amorphous In-Ga-Zn-O (In:Ga:Zn = 1:2:1), In atom (bonded to 5 O at 2.09 to 2.30 Å), no defects, quench #1; LAK on r2SCAN geometries (remark: such values missed their lab check, which had only other elements; a learned potential made the glass); quadrupole coupling constant C_Q of ¹¹⁵In: -213 MHz
amorphous Si3N4, surface groups: 4.3 NH2/nm² + 4.3 NH/nm², reaction N-H* + HfCp(OMe)3 → N-Hf(C5H5)(OMe)2* + MeOH (HfCp(OMe)3 = (cyclopentadienyl)trimethoxohafnium), 1.16 nm² surface unit cell; r2SCAN+rVV10 (remark: this method missed its lab check on barriers; its edge-sharing tetrahedra may be unusually reactive; one patch of a glass that a learned potential made; the slab has a lower form); ΔE‡ (from the adsorbed state): 0.70 eV; apparent barrier (transition state vs. separated reactants): -0.62 eV
rutile TiO2 with 4 Sn for Ti in 8 formula units, one quasi-random cell, stress-free, space group Cm; r2SCAN+rVV10 (remark: not checked against measurements); relative contribution of O orbitals to the VB edge: 0.99; Ti character of the CBM: 0.83; Sn character of the CBM: 0.09; O character of the CBM: 0.08
I-adsorbed Ag(111) (θ = 1.2 I/nm², initially adsorbate-free surface), surface unit cell of 0.86 nm²; r2SCAN+rVV10 (remark: this method missed its lab check on level shifts); φ: 4.69 eV; Φ(modified) − Φ(unmodified): 0.19 eV
CsCl-type HfRu, r2SCAN lattice parameters and atomic positions; r2SCAN + Boltzmann transport with a constant relaxation time (remark: this method missed its lab check on Hall coefficients for a constant mean free path); normal Hall coefficient at 295 K (low field, negative for n-type conduction): 4.65 ×10⁻¹⁰ m³/C
inward diffusion of F at the Al-terminated γ-TiAl(110) surface, indices of the four-atom cell, 1.5 F atoms/nm², from its most stable site on the surface to that up to 2.15 Å deep; BEEF-vdW on rescaled rev-vdW-DF2 geometries (remark: not checked against measurements); ZPE-uncorrected overall barrier: 2.81 eV
amorphous In-Ga-Zn-O (In:Ga:Zn = 2:1:2), Ga atom (with a share of the trapped electrons; neighbours O at 1.87, 1.87 and 1.97 Å; nearest metal Zn at 2.55 Å; 1.53 Å from the defect) at an O vacancy (charge 0; the missing O was bonded to 1 In, 1 Ga and 1 Zn; nearest metals Ga at 1.5 Å, Zn at 1.6 Å, In at 2.2 Å, Zn at 3.3 Å and Zn at 3.4 Å); HSE06 ΔSCF on r2SCAN geometries (remark: not checked against measurements; a learned potential made the glass); Ga 2p XPS binding energy shift vs. the mean over Ga atoms in the defect-free film: -0.41 eV
fluorine-on-oxygen substitutional defect in InGaZnO4 (amorphous, 270 K/ps cooling), fourfold oxygen site, bonds of 1.88 and 1.91 Å to Ga, 2.09 Å to Zn and 2.28 Å to In before defect formation; HSE06 (relaxed in HSE06) (remark: a learned potential made the glass; not checked against measurements; one site in one model; may include the glass's own relaxation; the ion has left its site, so it's more like an interstitial near a neutral vacancy; includes a lasting rearrangement of the glass); (+/-) transition level below the conduction band: -0.60 eV
clean Si(100)-p(2×2) surface with asymmetric dimers, surface Si atom (bonded to 3 Si, and to C of the adsorbate; 0.2 Å below the adsorbate-free surface's top heavy atom) beside reacted GaMe3 (split into C2H6Ga (on Si) and CH3 (on Si)), surface concentration Γ = 0.85 nm⁻²; r2SCAN on r2SCAN+rVV10 geometries (remark: other products may be lower); Q_Bader of Si (ground state): 0.79 e; Si Bader charge (core-hole state, incl. hole charge): -0.63 e
α-cristobalite SiO2(101) with a single-silanol density of 4.9 nm⁻², reaction O-H* + InCl3 → O-InCl2* + HCl (first ligand exchange), 1.63 nm² surface cell; transition-state theory on RPBE//r2SCAN+rVV10 (remark: r2SCAN+rVV10 missed its lab check on barriers; the products lie above the transition state); base-10 logarithm of the forward reaction rate (s⁻¹ per vacant site) for the gaseous reactant at 1 Torr and 400 °C: -3.0; log10 surface reaction rate constant (s⁻¹, from the adsorbed state, 100 °C): 0.1; log10 surface reaction rate constant (s⁻¹, from the adsorbed state, 200 °C): 2.6; log10 surface reaction rate constant (s⁻¹, from the adsorbed state, 300 °C): 4.3; log10 surface reaction rate constant (s⁻¹, from the adsorbed state, 400 °C): 5.4
x = 1.75 composition of a-SiOₓ modeled by Si40O70, reaction Si-O + HF → Si-F + H-O of one molecule with one Si-O bond, attack on Si bonded to 4 O, cleaving one typical 1.62 Å bond to O that bridges 2 Si at 125°; rev-vdW-DF2 on r2SCAN+rVV10 geometries (remark: barely checked against measurements; the glass is a bond-switching model; probably about 0.2 eV too low, to judge by coupled cluster on molecules; the attacked bond doesn't fully break); barrier height ΔE‡ relative to the infinitely separated molecule and glass: 0.92 eV; activation barrier ΔE‡ referenced to the molecule's most stable precursor state at the bond: 1.31 eV
monoclinic (P21/c) Hf0.5Zr0.5O2 with La on 3.12% of the cation sites, Y on 3.12% of the cation sites and compensating vacancies on 1.56% of the O sites, stress-free, one quasi-random Hf15Zr15LaYO63 cell; r2SCAN+rVV10 (remark: not checked against measurements); relative energy with respect to the ferroelectric Pca2_1 phase: -20.4 meV per formula unit
bulk InAs (F-43m) in which 3.7% of the arsenic sites are occupied by tellurium (impurity density 6.6×10²⁰ cm⁻³), ordered neutral dopants, r2SCAN+rVV10 lattice parameters of the pristine host, spin-orbit coupling neglected; LAK on r2SCAN geometries (remark: the same calculation in HSE06 missed its lab check; the sampled k-points may miss some valleys); upward shift of the absorption onset energy (pristine host, same electron density, uniform neutralising background): 1.323 eV; Drude effective mass of the pure host with as many conduction electrons on a homogeneous positive background: 0.253 m0; unscreened plasma frequency of the undoped host with the same number of electrons in a jellium background: 1.90 eV
one Mn atom on free-standing monolayer h-BN with a divacancy, where it lands; r2SCAN+rVV10; Bader charge on the Mn atom: 1.18 e; atomic moment of manganese by Hirshfeld analysis: 4.15 Bohr magnetons; total magnetic moment: 5 Bohr magnetons; minimum Mn–N distance: 1.87 Å; minimum Mn–B distance: 2.19 Å
amorphous In-Ga-Zn oxide (In:Ga:Zn = 1:1:2), O atom (bonded to 1 In and 3 Zn at 1.94 to 2.08 Å), defect-free, quenched sample 4; HSE06 on r2SCAN geometries (remark: such values missed their lab check; a learned potential made the glass); electric quadrupole coupling constant C_Q of the O-17 nucleus: -2.41 MHz
Zn/Hf co-substituted wurtzite AlN with cation-site fractions of 16.7% Zn and 16.7% Hf, (0001) film, -1% biaxial strain, one Al32Zn8Hf8N48 SQS; r2SCAN (remark: the same calculation in r2SCAN+rVV10 missed its lab check); basal-plane high-frequency permittivity ε_∞,11, 3 ∥ c: 5.03; ε_∞ parallel to c: 5.25
the reaction I2* → 2 I* on Si-terminated TaSi2(10-12); harmonic transition-state theory on rev-vdW-DF2 (remark: this method missed its lab check on barriers; the saddle is mainly another motion than the bond's breaking); log10 k_fwd (s⁻¹) at 200 °C: 11.7; log10 k_fwd (s⁻¹) at 300 °C: 11.7; log10 k_fwd (s⁻¹) at 400 °C: 11.8; log10 of the reaction probability per incident gas molecule at 300 °C: 0.0
gas-phase reaction Rh(allyl)(CO)2 + NH3 → Rh(NH2)(CO)2 + propene; ωB97M-V//PBE0-D3(BJ) (remark: not checked against measurements; the saddle lies below the separated products; the barrier from the reactants' complex may be much higher); ΔH‡ (298 K), one step, relative to separated reactants: 86.5 kJ/mol; one-step Gibbs activation energy at 298 K and 1 bar with respect to the free reactants: 131 kJ/mol; one-step Gibbs activation energy at 500 K and 1 bar with respect to the free reactants: 162 kJ/mol; one-step Gibbs activation energy at 700 K and 1 bar with respect to the free reactants: 192 kJ/mol
silicon carbide (#186), (0001) 1SSF(4,2), 6H, Zhdanov sequence towards the Si face, in-plane biaxial tension, strain 2%; HSE06 on r2SCAN geometries (remark: not checked against measurements); fault energy per unit area: 1.8 mJ/m²
the gas-phase reaction Pt(CO)3 → Pt(CO)2 + CO; PBE0-D3(BJ); Pt-C internuclear distance to the outgoing ligand in the undissociated reactant: 1.922 Å; sum of Wiberg-Mayer bond orders to the leaving ligand: 0.76; relaxed bond stiffness (inverse compliance) of the bond being cleaved: 251 N/m; Bader charge of the leaving ligand in the reactant: -0.10 e; electronic dissociation energy to unrelaxed fragments: 182 kJ/mol
the reaction BHOC(CH3)(CHC(CH3)(O))* → BOC(CH3)(CHC(CH3)(O))* + H* on Cu(111); harmonic transition-state theory on RPBE//rev-vdW-DF2; log10 k_fwd (s⁻¹) at 200 °C: 12.1; log10 k_fwd (s⁻¹) at 300 °C: 12.4; log10 k_fwd (s⁻¹) at 400 °C: 12.5; log10 of the reverse reaction rate per site in s⁻¹ at unit coverages and 300 °C: 9.3
bare (110) face of tungsten, reaction Mo(MeCp)(CO)2(NO) → O* + C8H7MoNO2* (Mo(MeCp)(CO)2(NO) = dicarbonyl(methylcyclopentadienyl)(nitrosyl)molybdenum) at a full inhibitor layer of butanethiol (bound by BuSH → C4H9* + S* + ½ H2; 2.7 per nm²), 1.48 nm² surface unit cell; optB88-vdW//r2SCAN+rVV10 (remark: not checked against measurements; the inhibitors move aside, over an unknown barrier); adsorbed-product state energy with respect to the isolated reactants: -4.68 eV
Si(OEt)4 adsorbed on hydroxylated monoclinic HfO2(-111), with 2.3 terminal OH and 2.3 bridging OH per nm², 0.76 intact molecules per nm²; r2SCAN+rVV10; shortest O(adsorbate)-Hf(surface) bond length: 2.16 Å; shortest Si(adsorbate)-O(surface) bond length: 1.83 Å; shortest O-H···O hydrogen bond length, from surface H to acceptor O: 1.49 Å; largest Si-O bond length change upon adsorption: 0.202 Å; largest C-O bond length change upon adsorption: -0.019 Å
polar orthorhombic (Pca21) ZrO2 with Se on 6.25% of the anion sites, fully relaxed Zr32O60Se4 supercell; HSE06 (remark: not checked against measurements); direction-averaged optical permittivity: 5.21
wurtzite Al0.75Sc0.25N with In on 2.08% of the cation sites, stress-free, one quasi-random Al35Sc12InN48 cell; r2SCAN+rVV10 (remark: this method missed its lab check); k_t^2: 14.9 %
α-diplatinum silicide, r2SCAN lattice parameters and atomic positions; HSE06 + Boltzmann transport with a constant mean free path (remark: not checked against measurements); three-axis average of the transverse orbital MR at a field-mean free path product of 100 T nm: 0.78 %; three-axis average of the transverse orbital MR at a field-mean free path product of 1000 T nm: 21 %; orbital Δρ/ρ (B ∥ I, three-axis average, Bℓ = 100 T nm): 0.25 %; orbital Δρ/ρ (B ∥ I, three-axis average, Bℓ = 1000 T nm): 9.6 %
the reaction Al(EtCp)(CH3)* → Al(EtCp)* + CH3* on Al/Ir-terminated IrAl(110); RPBE//rev-vdW-DF2 (remark: close to its periodic image, so may depend on the cell's size; a lower path, on which other bonds change too, may exist; a much lower path may exist); energy barrier for the surface reaction from the adsorbed initial state: 2.21 eV
dissociation of adsorbed CH2 into adsorbed CH and H on the Co/Si-terminated CoSi(100) surface; harmonic transition-state theory on optB88-vdW//rev-vdW-DF2 (remark: the same calculation in rev-vdW-DF2 missed its lab check on barriers); log10 k_fwd (s⁻¹) at 200 °C: 6.8; log10 k_fwd (s⁻¹) at 300 °C: 7.9; log10 k_fwd (s⁻¹) at 400 °C: 8.7; log10 of the reverse reaction rate per site in s⁻¹ at unit coverages and 300 °C: 9.5
N2 adsorbed on Ni/Si-terminated NiSi(010) (axes b < a < c); r2SCAN+rVV10//rev-vdW-DF2 (remark: the same calculation in rev-vdW-DF2 missed its lab check); E_ads (negative if bound): -0.40 eV; E_form using NH3 gas and H2 gas as references: 1.58 eV
the gas-phase reaction Sr(Me-amd)2 → Sr(Me-amd) + Me-amd, Me-amd: N,N'-dimethylacetamidinato; r2SCAN-D4//PBE0-D3(BJ) (remark: not checked against measurements); bond dissociation enthalpy, ΔH_298: 371.8 kJ/mol
adsorbate-free Mo (110) facet, Co atom (bonded to 7 C, and to 4 Mo of the surface) of intact adsorbed CoCp2, surface concentration Γ = 0.89 nm⁻²; RPBE ΔSCF on r2SCAN+rVV10 geometries (remark: its lab check passed, but had no case like this; partly dissociated, with a bond stretched by over 18%; its calibration, in a metal, may not carry over; less sure for a transition metal in a compound); Co 2p3/2 core-electron binding energy (CEBE) from E_F on a scale anchored to one measured line: 778.56 eV
amorphous In-Ga-Zn-O (In:Ga:Zn = 3:2:1), O atom (bonded to 3 In and 1 Ga; 2.96 Å from the defect) at an O vacancy (charge +2; the missing O was bonded to 3 In and 1 Ga; nearest metals In at 2.1 Å, In at 2.5 Å, In at 2.5 Å, Ga at 2.8 Å and Ga at 3.7 Å); r2SCAN (remark: such values missed their lab check; a learned potential made the glass); electric quadrupole coupling constant C_Q of the O-17 nucleus: 2.64 MHz; EFG asymmetry parameter η: 0.46